First-principles data

crystal  symmetry  system  method  mean atomic volume [Å³/atom]
LaTi2Ni  P4/mmm, No. 123  -  r2SCAN meta-GGA  19
InGaSeTe  P3m1, No. 156  biaxially strained by -0.5% in the (0001) plane  MACE-MPA-0+D3(BJ) (machine-learned potential)  30